Calculated properties

bare Ru(0001) versus methylated amorphous SiO2 (SiOCH model) with 2.8 Si-CH3 per nm² and 1.4 OH per nm², initial uptake of bis(2,4-dimethylpentadienyl)ruthenium with no inhibitor, precursor supplied at 10 Pa
functional: transition-state theory on rev-vdW-DF2//r2SCAN+rVV10 (no better than guessing on published processes)
remark: this method missed its lab check on sticking probabilities; first steps on ideal surfaces, not a film's selectivity; one patch of a glass that a learned potential made; the slab may have a lower form; this approach missed its lab check on selectivity; uptake on Ru(0001) may be too high; uptake on SiOCH may be too low
log10 of the Ru(0001)/SiOCH uptake rate ratio at 150 °C: 11.5
log10 of the Ru(0001)/SiOCH uptake rate ratio at 250 °C: 10.2
log10 of the Ru(0001)/SiOCH uptake rate ratio at 350 °C: 9.3